r2SCAN+rVV10 predicts that Hg3Bi4Sb2(130) surface (C2/m) has a surface energy of 0.3 J/m².
r2SCAN+rVV10 gives In5P3S3 (Pmm2) a shear modulus of 18 GPa and a Young's modulus of 46 GPa.
r²SCAN predicts that Zr2Ti3Ge4 (Pnma) has a volume of 17 Å³ per atom.
r²SCAN gives TiTaC2 (R-3m) a magnetic moment of 0.0 μB per atom.